Computed values

[r2SCAN] trigonal Si2GeSn (P3m1, no. 156), -3% biaxial strain in the (10-10) plane: density of states within about 0.2 eV of the Fermi level = 0.109 states/eV per atom, energy relative to the unstrained cell = 23.77 meV/atom, mean in-plane stress, positive in tension = -5.338 GPa
[LDA] orthorhombic Hf2CuB2 (Cmmm, no. 65): density of states within about 0.2 eV of the Fermi level = 0.393 states/eV per atom
[PBEsol] MgLa2 (Cmcm), +1% biaxial strain in the (001) plane, other dimensions held: density of states within about 0.2 eV of the Fermi level = 1.145 states/eV per atom, energy relative to the unstrained cell = 1.485 meV/atom, mean in-plane stress, positive in tension = 0.695 GPa
[BEEF-vdW] 1T-PdS2, on the lattice of PdSe2: density of states within about 0.2 eV of the Fermi level = 0.286 states/eV per atom, mean Fermi velocity = 2.819 10⁵ m/s
[LDA] Nb4Pt (R-3m): density of states within about 0.2 eV of the Fermi level = 1.080 states/eV per atom
[PBEsol] hexagonal ZrTe (P-6m2, no. 187), -0.75% uniaxial strain along [11-20]: density of states within about 0.2 eV of the Fermi level = 0.139 states/eV per atom, energy relative to the unstrained cell = 0.388 meV/atom, uniaxial stress, positive in tension = -0.780 GPa
[HSE06] orthorhombic LiTiZnGa (Pmmm, no. 47), on the lattice of MgTiZnGa: density of states within about 0.2 eV of the Fermi level = 0.366 states/eV per atom, mean Fermi velocity = 5.480 10⁵ m/s
[WC] Ga3AlAs2N2 (Cmm2): density of states within about 0.2 eV of the Fermi level = 0.145 states/eV per atom